Calculated properties

With PET-OMat-S (machine-learned potential), we obtain for tetragonal NiPbPrRhSb (P4/nmm, no. 129) a G$_{Hill}$ of 32.68 GPa, a Hill Young's modulus E$_{H}$ of 88.04 GPa, a C11 of 133.7 GPa, a C12 of 63.92 GPa, a C13 of 84.56 GPa and a C33 of 131.6 GPa.